We ran GW (G₀W₀@PBE) on CdBeO2 (Pmn21) and found that its calculated electronic band gap is 2.46 eV.
We ran r²SCAN on ZnCd2C3N6 (C2/m) and found that its calculated smallest direct gap is 2.845 eV.
We ran AM05 on Pt2MnMg (Pmmm) (ε_[110] = +0.75%, uniaxial) and found that its electronic density of states near the Fermi level (within about 0.4 eV) is 0.364 states/eV per atom and its highest spin magnetic moment among all atomic sites is 3.816 Bohr magnetons.
We ran rVV10 on Ti6Ga2BC (Fm-3m) and found that its electronic density of states near the Fermi level (within about 0.4 eV) is 0.670 states/eV per atom and its excess enthalpy over a mechanical mixture of Pm-3m Ti3GaC and Pm-3m Ti3GaB is -2.667 meV per atom.
When PtScLiSi (F-43m) ((001)-plane biaxial strain: -2%) is calculated with r²SCAN, the E(ε) − E(0) is 7.158 meV per atom and the mean biaxial stress (tension positive) is -3.771 GPa.
When Ta2BaAs2O11 (R-3m) ((11-20)-plane biaxial strain: +1.2%) is calculated with r²SCAN (remark: doubtful: two programs disagree under PBEsol), the shortest O nearest-neighbour distance is 1.652 Å.
When Mo2WS5Te (P3m1) is calculated with GFN1-xTB (tight binding) (remark: doubtful: it relaxed to a cell whose proportions differ from the given one's by over 8%; without LO-TO splitting), the highest optical phonon frequency at Γ is 446 1/cm.
We ran r²SCAN on Ba2TaSnO6 (P4/mmm) (at 12 GPa) and found that its a-axis lattice constant is 4.046 Å, its cell parameter along the c axis is 8.119 Å, its density is 8.373 g/cm3, its average nearest-neighbor distance ⟨d_NN⟩ is 2.178 Å, its shortest O nearest-neighbour distance is 1.980 Å and its longest O–neighbour distance in the first coordination sphere is 2.023 Å.
We ran PET-OMat-S+D3(BJ) (machine-learned potential) on GaAlN2 (P3m1) (superlattice with 2/2 periodicity) and found that its directionally averaged lattice thermal conductivity κ_L at 300 K is 138.4 W m⁻¹ K⁻¹, its κ_ph(300 K) perpendicular to the c axis is 166.7 W m⁻¹ K⁻¹, its c-axis lattice thermal conductivity at 300 K is 81.84 W m⁻¹ K⁻¹ and its average lattice thermal conductivity of the isotopically pure crystal at 300 K is 149.0 W m⁻¹ K⁻¹.
When NbTa2N3 (Ima2) is calculated with r²SCAN, the a-axis lattice constant is 5.822 Å, the cell parameter along the b axis is 9.024 Å, the cell parameter along the c axis is 5.212 Å, the density is 12.05 g/cm3 and the average nearest-neighbor distance ⟨d_NN⟩ is 2.079 Å.
We ran PET-OMat-S (machine-learned potential) on Mg3Cd3S2Se4 (P-3m1) and found that its volume is 21.4 Å^3/atom.
When Pd2SrAs2 (I4/mmm) is calculated with r²SCAN, the electronic density of states near the Fermi level (within about 0.2 eV) is 0.379 states/eV per atom.